According to GGA-PBEsol, Ti7TaSi7Ge [Pm, No. 6] has a DOS near E_F (about ±0.4 eV) of 0.594 states/eV per atom.